Q: What does ωB97M-V//r²SCAN+rVV10 give for the reaction Al(NH3)2* + 3 F* → Al vacancy + AlF3(NH3)2(g) at a top Al atom (originally bonded to 5 F) on α-AlF3(11-20) surface (1.39 nm² surface cell) (remark: not checked against measurements; a state may be metastable)?
A: The desorption energy of the volatile etch product is 4.87 eV.

Q: What does r²SCAN+rVV10 give for the reaction Zr(CH3COO)4* → Zr vacancy + Zr(CH3COO)4(g) at a top Zr atom (originally bonded to 6 F; already out on the surface, 6.4 Å from its lattice site) on surface-fluorinated monoclinic ZrO2(-111) (F coverage: 18.0 atoms/nm²) (surface: rebuilt, cell area: 1.33 nm²) (remark: not checked against measurements; includes a rearrangement of the surface; the surface has many rebuilt forms, and lower ones may exist; the surface is metastable, as it has a lower form)?
A: The desorption energy of the volatile etch product is 4.38 eV.

Q: What does HSE06-D3(BJ)//r²SCAN+rVV10 give for the reaction Zr(acac)4* → Zr vacancy + Zr(acac)4(g) at a top Zr atom (originally bonded to 6 F) on amorphous ZrF4 (1.39 nm² cell) (remark: not checked against measurements; a state may be metastable; crowded by its periodic images; one site of one small amorphous model)?
A: The desorption energy of the volatile etch product is 2.57 eV.